Mo(110) (clean surface), C atom (in C4H11NSi; bonded to 3 H and C) of reacted SiH3(NEt2) (split into C4H11NSi (on Mo) and 2 × H (on Mo)), coverage 0.89 per nm²; PBEsol ΔSCF on r2SCAN+rVV10 geometries (remark: not checked against measurements; other products may be lower; the hole is probably overscreened in this small cell; a charge-transfer final state, so the main line may lie higher); core-level C 1s binding-energy shift (relative to C bonded to 3 H and C in gaseous SiH3(NEt2), after adding the adsorbate-free surface's work function): -0.20 eV
β-Si3N4 (0001) surface without adsorbates, C atom (bonded to 2 H, N and C; C-N 1.46 Å, C-C 1.53 Å; one of 3 alike) of intact adsorbed Hf(NEtMe)4, coverage 0.67 per nm²; r2SCAN ΔSCF on r2SCAN+rVV10 geometries (remark: not checked against measurements; the surface is metastable, as it has a lower form; partly dissociated, with a bond stretched by over 18%); C 1s binding energy shift relative to C bonded to 2 H, N and C in gas-phase Hf(NEtMe)4: 0.43 eV; initial-state core-level binding-energy shift of C 1s relative to C bonded to 2 H, N and C in TEMAH gas: 1.43 eV; final-state effect on the C 1s core-level binding-energy shift relative to C bonded to 2 H, N and C in gas-phase tetrakis(ethylmethylamido)hafnium (TEMAH): -1.00 eV
pristine NiSi(010) in the Pnma setting with b as the smallest lattice parameter, C atom (bonded to 2 H, N and C; one of 4 alike) of intact adsorbed Zr(NEtMe)4, coverage 0.44 per nm²; r2SCAN ΔSCF on r2SCAN+rVV10 geometries (remark: not checked against measurements; the thin slab distorts; the surface is metastable, as it has a lower form; partly dissociated, with a bond stretched by over 18%; a charge-transfer final state, so the main line may lie higher); core-level C 1s binding-energy shift (relative to C bonded to 2 H, N and C in gaseous Zr(NEtMe)4, after adding the adsorbate-free surface's work function): 0.02 eV; final-state (screening) part of the C 1s shift (relative to C bonded to 2 H, N and C in gaseous Zr(NEtMe)4, after adding the adsorbate-free surface's work function): -1.45 eV
amorphous SiO2 bearing 4.1 silicon-bound CH3 groups per square nanometer, C atom (bonded to 2 H, O and C; one of 4 alike) of intact adsorbed Hf(OEt)4, coverage 0.34 per nm²; PBEsol ΔSCF on r2SCAN+rVV10 geometries (remark: not checked against measurements; one small patch, and a learned potential made the glass); core-level C 1s binding-energy shift (relative to C bonded to 2 H, O and C in gaseous Hf(OEt)4): -0.96 eV
H–Si(100)(2×1) with one Si–H bond per dimer atom, C atom (in C7H9Mn; bonded to H, 2 C and Mn; one of 4 alike) of the adsorbed product of the step Si-H* + Mn(EtCp)2 → Si-Mn(EtCp)* + EtCpH, coverage 0.85 per nm²; r2SCAN ΔSCF on r2SCAN+rVV10 geometries (remark: not checked against measurements; the free molecule's spin state is unsure; the product may have lower forms); C 1s XPS peak shift in binding energy, referenced to C with 4 bonded H neighbours in CH4 vapour: -1.39 eV; C 1s binding-energy shift excluding final-state relaxation, relative to C coordinated to 4 H in gaseous CH4: 1.48 eV; C 1s final-state shift (screening part only) vs. C bonded to 4 H in CH4(g): -2.87 eV
bare (0001) surface of α-Al2O3, C atom (bonded to O and Co; C-O 1.17 Å, C-Co 1.74 Å; one of 2 alike) of intact adsorbed dicobalt hexacarbonyl tert-butylacetylene, coverage 0.73 per nm²; HSE06 ΔSCF on r2SCAN+rVV10 geometries (remark: not checked against measurements; a bond of the surface opens; less sure, as electrons probably drifted into a level that the hole pulls down); core-level C 1s binding-energy shift (relative to C bonded to O and Co in gaseous CCTBA, a mean over 6 such atoms): -0.01 eV
bare rutile-phase SnO2 (110) substrate, C atom (in C9H17HfN2; bonded to H, 2 C and Hf; one of 5 alike) of reacted HfCp(NMe2)3 (split into C9H17HfN2 (on O) and C2H6N (on Sn)), coverage 0.78 per nm²; r2SCAN ΔSCF on r2SCAN+rVV10 geometries (remark: not checked against measurements; other products may be lower); C 1s binding energy shift relative to C bonded to H, 2 C and Hf in gas-phase HfCp(NMe2)3: 0.85 eV; initial-state part of the C 1s shift (relative to C bonded to H, 2 C and Hf in gaseous HfCp(NMe2)3): 1.82 eV; C 1s CLS, final-state (screening) term, relative to C bonded to H, 2 C and Hf in gaseous HfCp(NMe2)3: -0.97 eV
am-HfO2 with a surface OH concentration of 6.7 per nm², C atom (bonded to 3 H and N; one of 6 alike) of intact adsorbed ZrCp(NMe2)3, coverage 0.84 per nm²; PBEsol ΔSCF on r2SCAN+rVV10 geometries (remark: not checked against measurements; one small patch, and a learned potential made the glass; a bond of the surface opens); ΔBE(C 1s) relative to C bound to 3 H and N in CpZr(NMe2)3 vapor: -0.80 eV
clean bixbyite Y2O3(111) surface, C atom (in C5H7O2; bonded to O and 2 C; one of 2 alike) of reacted acetylacetone (enol) (split into C5H7O2 (on Y) and H (on O)), coverage 0.52 per nm²; HSE06 ΔSCF on r2SCAN+rVV10 geometries (remark: not checked against measurements; other products may be lower; less sure, as electrons probably drifted into a level that the hole pulls down); C 1s CLS relative to the C bonded to O and 2 C in gas-phase acetylacetone (Hacac), with C–O bond 1.25 Å and C–C bonds 1.43 to 1.50 Å: -0.80 eV
bare monoclinic ZrO2(-111), C atom (in CF; bonded to F, and to O and Zr of the surface) of reacted CF2 (split into CF (on O and Zr) and F (on Zr)), coverage 0.75 per nm²; r2SCAN ΔSCF on r2SCAN+rVV10 geometries (remark: not checked against measurements; other products may be lower; less sure, as electrons probably drifted into a level that the hole pulls down); C 1s XPS peak shift in binding energy, referenced to C with 2 bonded F neighbours in CF2 vapour: -4.82 eV; C 1s final-state shift (screening part only) vs. C bonded to 2 F in CF2(g): -3.25 eV
Pd(111) (clean surface), C atom (bonded to 3 F and C; one of 2 alike) of intact adsorbed hexafluoroacetylacetone (enol), coverage 0.95 per nm²; r2SCAN ΔSCF on r2SCAN+rVV10 geometries (remark: not checked against measurements); core-level C 1s binding-energy shift (relative to C bonded to 3 F and C in gaseous Hhfac, a mean over 2 such atoms, after adding the adsorbate-free surface's work function): -2.49 eV; initial-state part of the C 1s shift (relative to C bonded to 3 F and C in gaseous Hhfac, a mean over 2 such atoms, after adding the adsorbate-free surface's work function): -0.17 eV; final-state (screening) part of the C 1s shift (relative to C bonded to 3 F and C in gaseous Hhfac, a mean over 2 such atoms, after adding the adsorbate-free surface's work function): -2.32 eV
Ir(111) (clean surface), C atom (bonded to 3 H and C; one of 6 alike) of intact adsorbed W(NtBu)2(NMe2)2, coverage 0.63 per nm²; RPBE ΔSCF on r2SCAN+rVV10 geometries (remark: not checked against measurements; a charge-transfer final state, so the main line may lie higher); core-level C 1s binding-energy shift (relative to C bonded to 3 H and C in gaseous W(NtBu)2(NMe2)2, after adding the adsorbate-free surface's work function): 0.45 eV
(0001) face of SiC (4H polytype) bearing one OH per uppermost Si atom, C atom (in C6H18HfN3; bonded to 3 H and N; one of 6 alike) of the adsorbed product of the step O-H* + Hf(NMe2)4 → O-Hf(NMe2)3* + HNMe2, coverage 1.02 per nm²; HSE06 ΔSCF on r2SCAN+rVV10 geometries (remark: not checked against measurements; an idealized termination; the product may have lower forms); core-level C 1s binding-energy shift relative to C bonded to 3 H and N in gaseous Hf(NMe2)4, a mean over 8 such atoms: -0.91 eV
wurtzite (B4) ZnO with a bare (10-10) surface, C atom (in C2H6N; bonded to 3 H and N; one of 4 alike) of the adsorbed product of the step Hf(NMe2)3* → Hf(NMe2)2* + NMe2* (earlier: Hf(NMe2)4 dissociates at its bond to NMe2), coverage 0.75 per nm²; PBEsol ΔSCF on r2SCAN+rVV10 geometries (remark: not checked against measurements; bonds had lengthened beforehand, which the equation doesn't show; the product may have lower forms); core-level C 1s binding-energy shift relative to C bonded to 3 H and N in gaseous Hf(NMe2)4, a mean over 8 such atoms: -0.34 eV
Ru(0001), with a quarter layer of O in hcp hollows (2×2), C atom (bonded to 3 H and Si; one of 3 alike) of intact adsorbed trimethyl(pyrrolidino)silane, coverage 0.99 per nm²; PBEsol ΔSCF on r2SCAN+rVV10 geometries (remark: not checked against measurements; the hole is probably overscreened in this small cell; a charge-transfer final state, so the main line may lie higher); core-level C 1s binding-energy shift (relative to C bonded to 3 H and Si in gaseous SiMe3(NC4H8), after adding the adsorbate-free surface's work function): 0.34 eV
AlN(10-10) with 1 ML of NH2 on Al and 1 ML of H on N (1 ML = one per top-layer atom of that element), C atom (in C9H17N2Zr; bonded to 3 H and N; one of 4 alike) of the adsorbed product of the step N-H* + ZrCp(NMe2)3 → N-Zr(C5H5)(NMe2)2* + HNMe2, coverage 1.08 per nm²; r2SCAN ΔSCF on r2SCAN+rVV10 geometries (remark: not checked against measurements; the product may have lower forms); ΔBE(C 1s) relative to C bound to 3 H and N in CpZr(NMe2)3 vapor: -1.38 eV; initial-state part of the C 1s shift (relative to C bonded to 3 H and N in gaseous ZrCp(NMe2)3): -0.56 eV; final-state contribution to the C 1s core-level binding-energy shift relative to C bonded to 3 H and N in gas-phase ZrCp(NMe2)3: -0.82 eV
hydroxyl-covered anatase TiO2(001) with a terminal OH density of 4.7 × 10¹⁴ cm⁻², C atom (in C4H9O; bonded to 3 H and C; one of 3 alike) of the adsorbed product of the step OH* + tBuOH → OtBu* + H2O, coverage 0.78 per nm²; r2SCAN ΔSCF on r2SCAN+rVV10 geometries (remark: not checked against measurements; the real surface's full reconstruction is left out; the product may have lower forms); core-level C 1s binding-energy shift (relative to C bonded to 3 H and C in gaseous tBuOH): -0.63 eV; initial-state part of the C 1s shift (relative to C bonded to 3 H and C in gaseous tBuOH): 0.60 eV; final-state (screening) part of the C 1s shift (relative to C bonded to 3 H and C in gaseous tBuOH): -1.23 eV
Cu(100) (clean surface), C atom (bonded to H and 2 C, and to Cu of the surface; one of 5 alike) of intact adsorbed aniline, coverage 0.99 per nm²; r2SCAN ΔSCF on r2SCAN+rVV10 geometries (remark: not checked against measurements); core-level C 1s binding-energy shift (relative to C bonded to H and 2 C in gaseous aniline, a mean over 5 such atoms, after adding the adsorbate-free surface's work function): -0.58 eV; initial-state part of the C 1s shift (relative to C bonded to H and 2 C in gaseous aniline, a mean over 5 such atoms, after adding the adsorbate-free surface's work function): 2.29 eV; final-state (screening) part of the C 1s shift (relative to C bonded to H and 2 C in gaseous aniline, a mean over 5 such atoms, after adding the adsorbate-free surface's work function): -2.87 eV
cubic diamond (carbon), point defect Co_C, charge +1, atom: C with 4 C at 1.51 to 1.55 Å, 2.6 Å from the defect; PBEsol ΔSCF on r2SCAN geometries (remark: such values missed their lab check; one k-point can split like atoms by about 0.3 eV); C 1s core-level binding energy shift from the defect-free crystal: 0.80 eV
bare bixbyite In2O3(111), C atom (bonded to 3 H and C; C-C 1.51 Å) of intact adsorbed iPrOH, coverage 0.56 per nm²; PBEsol ΔSCF on r2SCAN+rVV10 geometries (remark: not checked against measurements); core-level C 1s binding-energy shift (relative to C bonded to 3 H and C in gaseous iPrOH): -0.24 eV
hydroxylated β-Ga2O3(010) surface with 5.8 terminal and 5.8 bridging OH groups per nm², C atom (in C9H21O3Ti; bonded to 3 H and C; one of 6 alike) of the adsorbed product of the step O-H* + Ti(OiPr)4 → O-Ti(OiPr)3* + iPrOH, coverage 0.73 per nm²; r2SCAN ΔSCF on r2SCAN+rVV10 geometries (remark: not checked against measurements; the product may have lower forms); core-level C 1s binding-energy shift (relative to C bonded to 3 H and C in gaseous Ti(OiPr)4): -0.30 eV; initial-state part of the C 1s shift (relative to C bonded to 3 H and C in gaseous Ti(OiPr)4): 0.68 eV; final-state (screening) part of the C 1s shift (relative to C bonded to 3 H and C in gaseous Ti(OiPr)4): -0.98 eV
bare Al(111), C atom (in C2H6Al; bonded to 3 H and Al; one of 2 alike) of the adsorbed product of the step AlMe3 → AlMe2* + Me*, coverage 0.91 per nm²; PBEsol ΔSCF on r2SCAN+rVV10 geometries (remark: not checked against measurements; the product may have lower forms); vacuum-referenced C 1s BE shift (adsorbate-free substrate's work function added) from the vapor-phase AlMe3 value for C with bonds to 3 H and Al: -2.01 eV
GaAs(110) with 1 ML of OH on Ga and 1 ML of H on As (1 ML = one per top-layer atom of that element), C atom (in C2H6Al; bonded to 3 H and Al; one of 2 alike) of the adsorbed product of the step O-H* + AlMe3 → O-AlMe2* + CH4, coverage 0.74 per nm²; r2SCAN ΔSCF on r2SCAN+rVV10 geometries (remark: not checked against measurements; the surface is metastable, as it has a lower form; the product may have lower forms); C 1s CLS (reference: C bonded to 3 H and Al in TMAl gas): -1.94 eV; initial-state contribution to the C 1s core-level shift relative to C bonded to 3 H and Al in gas-phase AlMe3: -0.65 eV; final-state relaxation contribution to the C 1s BE shift with respect to the C atom bonded to 3 H and Al in the gas-phase trimethylaluminium molecule: -1.29 eV
Co(0001) (clean surface), C atom (bonded to H, 2 C and Ru; one of 4 alike) of intact adsorbed tricarbonyl(1,3-cyclohexadiene)ruthenium, coverage 1.19 per nm²; PBEsol ΔSCF on r2SCAN+rVV10 geometries (remark: not checked against measurements); core-level C 1s binding-energy shift (relative to C bonded to H, 2 C and Ru in gaseous Ru(chd)(CO)3, a mean over 4 such atoms, after adding the adsorbate-free surface's work function): -1.41 eV